Computed values

We ran rev-vdW-DF2 on a neutral vacancy on the selenium sublattice (V(Se)) in Y4TeSe2 in #166 (28-atom supercell, elemental reference states) (remark: doubtful: it includes the strain energy of another functional's geometry) and found that its defect formation enthalpy ΔH_f is 4.35 eV.

We ran LDA on a (010)-oriented surface of Rb4Hg2O in #12 (6.3 Å thick film) (remark: doubtful: it includes the strain energy of another functional's geometry) and found that its surface energy per unit area is 0.29 J m-2.

When a neutral vacancy on the phosphorus sublattice (V(P)) (site 3 of 3) in In4NP3 in #156 (32-atom supercell, elemental reference states) is calculated with PBEsol (remark: doubtful), the defect formation enthalpy ΔH_f is 1.89 eV.

Experimentally, NiAl3 (Pnma) has a = 6.61 Å (ε, oP16, on the paper's own axes). We ran r2SCAN on D011 NiAl3 and found that its a-axis length is 6.610 Å, its unit-cell edge length b is 7.279 Å and its cell length c is 4.761 Å.

When Rb2Li4Br5Cl in C2 is calculated with vdW-DF-cx, the formation enthalpy is -1.95 eV per atom.

We ran PBEsol on Hf4ZrC5 in #139 and found that its near-Fermi-level density of states (DOS, window half-width ≈ 0.2 eV) is 0.137 states/eV per atom, its shear modulus (VRH average) is 186.4 GPa, its Young's modulus (Voigt–Reuss–Hill average) is 446.6 GPa, its elastic tensor component C11 is 487.7 GPa, its elastic tensor component C12 is 145.7 GPa and its elastic tensor component C13 is 105.1 GPa.

When an aluminum dopant on a tin site (Al(Sn)) in Pd7Sn in #225 (substituted fraction x = 1/4) is calculated with LDA (remark: doubtful: it includes the strain energy of another functional's geometry), the substitution energy E_sub is -0.51 eV.

When a neutral vacancy on the palladium sublattice (V(Pd)) (site 2 of 5) in ScPd14Zn in #123 (32-atom host supercell) is calculated with r2SCAN+SOC, the near-Fermi-level density of states (DOS, window half-width ≈ 0.4 eV) is 1.006 states/eV per atom.

We ran HSEsol on the (100) surface of Sc2Te3 in Fddd (8.1 Å film) and found that its calculated band gap is 1.21 eV.

We ran AM05 on the (001) surface of monoclinic wolframite-type CuWO4 in P2/c (5.0 Å film) (remark: not the ground state; doubtful: the smearing may have much effect on the result) and found that its largest local magnetic moment (spin contribution) is 0.001 μB.

We ran r2SCAN on a (100)-oriented surface of IrPd2Zn5 in #139 (3.9 Å thick film) and found that its calculated band gap is 0.00 eV.

We ran r2SCAN+rVV10 on a thallium dopant on an aluminum site (Tl(Al)) in Sr3Ga2Al2 in #12 (substituted fraction x = 1/8) and found that its substitution energy E_sub is -0.08 eV.